Simulation summary

Formula, Space group, System, Functional, Remark, Result
"InGaZnO₄ (amorphous, quench rate = 270 K/ps)", -, "O atom (bonded to 1 In and 3 Zn; 2.95 Å from the defect) at an O vacancy holding one H (charge -1; as H on metal; the missing O was bonded to 1 In, 1 Ga and 2 Zn; nearest metals Ga at 1.9 Å, In at 2.2 Å, Zn at 2.2 Å, Zn at 2.7 Å and Zn at 3.6 Å)", HSE06 on r²SCAN geometries, "such values missed their lab check; a learned potential made the glass; it may ionize in a larger cell; metals trap two of the electrons, and in HSE06 such forms are almost never as stable as charge +1", quadrupole coupling C_Q of ¹⁷O 1.29 MHz
Gd-doped polar orthorhombic HfO₂ (Pca2₁) with Gd on 6.25% of cation sites and charge-compensating vacancies on 1.56% of O sites, -, "film orientation (111), +3% biaxial strain, Hf₃₀Gd₂O₆₃ simulation cell, one quasi-random structure", DFT-PBEsol, not checked against measurements, lattice constant a 5.310 Å; lattice constant b 5.107 Å; lattice constant c 5.117 Å
(101) surface of α-cristobalite SiO₂ with a single-silanol density of 4.9 nm⁻², -, "N atom (in C6H6N; bonded to H and C, and to Si of the surface) of the adsorbed product of the step OH* + aniline → NHPh* + H2O, surface concentration Γ = 0.61 nm⁻²", PBEsol ΔSCF on r²SCAN+rVV10 geometries, not checked against measurements; the product may have lower forms, core-level N 1s binding-energy shift (relative to N bonded to 2 H and C in gaseous aniline) -0.92 eV
isolated Ru⁰–Tl⁰ atom pair, -, "b = 0 trajectory on the lowest electronic state found, as a function of relative translational energy", scalar-relativistic r²SCAN, "not checked against measurements; lacks spin-orbit coupling, which matters here", distance of closest approach (at 1 eV) 2.057 Å; distance of closest approach (at 3 eV) 1.954 Å; distance of closest approach (at 10 eV) 1.767 Å; distance of closest approach (at 30 eV) 1.533 Å; distance of closest approach (at 100 eV) 1.248 Å
YNi4Si, Cmmm, "(001) top surface, current in that plane and perpendicular to [110], single crystal with fully diffuse surfaces, with the a axis shorter than b", r²SCAN + a Boltzmann size-effect model, not checked against measurements; its bulk resistivity comes from a calculation that missed its lab check, thin-film resistivity at 295 K (5 nm thick) 28.4 μΩ cm; thin-film resistivity at 295 K (10 nm thick) 23.0 μΩ cm; thin-film resistivity at 295 K (20 nm thick) 20.0 μΩ cm
the reaction Ru(Me-amd)2(CO)2* + O* → Ru(Me-amd)2(CO)* + CO2* on Ru(10-15), -, "Me-amd: N,N'-dimethylacetamidinate", harmonic transition-state theory on optB88-vdW//rev-vdW-DF2, "the same calculation in rev-vdW-DF2 missed its lab check on barriers; only an estimate, as no saddle converged", "log10 of the forward rate constant in s⁻¹ (200 °C, per site at unit coverages) -7.1; log10 of the forward rate constant in s⁻¹ (300 °C, per site at unit coverages) -3.4; log10 of the forward rate constant in s⁻¹ (400 °C, per site at unit coverages) -0.8; log10 of the backward rate constant in s⁻¹ (300 °C, per site at unit coverages) -5.7"
amorphous Al₂O₃ surface with an OH density of 7.2 nm⁻², -, "reaction Mo(MeCp)(CO)2(NO) → Mo(MeCp)(CO)(NO)* + CO (Mo(MeCp)(CO)2(NO) = dicarbonyl(methylcyclopentadienyl)(nitrosyl)molybdenum) at a full inhibitor layer of acetylacetone (enol) (bound by Hacac + OH* → C5H7O2* + H2O; 3.6 per nm²), 10 Pa gas pressure, 1.11 nm² cell", transition-state theory on rev-vdW-DF2//r²SCAN+rVV10, "not checked against measurements; a surface atom is drawn up, over an unknown barrier; an unconfirmed saddle; one patch of a glass that a learned potential made; the slab has a lower form; with estimated vibrations", log10 of the rate constant of the reaction from the adsorbed state in s⁻¹ (250 °C) -12.9
wurtzite GaN, P63mc, "B on Ga's site next to interstitial N, in its lowest form at each charge", DD-r²SCAN, not checked against measurements, "lowest principal value of the elastic dipole (positive if it expands the crystal) (charge -1, Fermi level at the valence band top) -8.3 eV; middle principal value of the elastic dipole (positive if it expands the crystal) (charge -1, Fermi level at the valence band top) -8.0 eV; highest principal value of the elastic dipole (positive if it expands the crystal) (charge -1, Fermi level at the valence band top) 12.9 eV"
diamond cubic Si, Fd-3m, "interstitial Ca, in its lowest form at each charge", DFT-HSE06, -, "change in formation energy at a hydrostatic volume change of -1.5% (charge +1, Fermi level at the valence band top) 197 meV; change in formation energy at a hydrostatic volume change of +1.5% (charge +1, Fermi level at the valence band top) -191 meV; change in formation energy at -2% biaxial strain in the (001) plane in the most favourable orientation (charge +1, Fermi level at the valence band top) 360 meV; change in formation energy at +2% biaxial strain in the (001) plane in the most favourable orientation (charge +1, Fermi level at the valence band top) -279 meV; change in formation energy at -1% strain under uniaxial stress along [110] in the most favourable orientation (charge +1, Fermi level at the valence band top) 136 meV; change in formation energy at +1% strain under uniaxial stress along [110] in the most favourable orientation (charge +1, Fermi level at the valence band top) -75 meV"
the gas-phase dissociation W(NtBu) → W + NtBu, -, -, CCSD(T)//ωB97X-D3(BJ), not checked against measurements; some of this molecule's thresholds have a large triples correction; a ground state's spin is unsure, bond dissociation energy at 0 K 5.57 eV
"neighbouring pair of S vacancies, one in the top and one in the bottom S sublayer, in free-standing monolayer 1T-ZrS₂", -, -, r²SCAN+rVV10, depends on the cell's size; the same atoms are lower as another defect; not checked against measurements, binding energy (positive if they attract) (between neutral defects) -0.51 eV
monoclinic HfO₂, -, "Nᵢ, charge +3, C1 symmetry, local vibrational mode: the 2nd highest of 3, mainly a stretch of O-N", HSE06 at r²SCAN's lattice, "its lab check passed, but had no case like this", harmonic wavenumber 1330 cm-1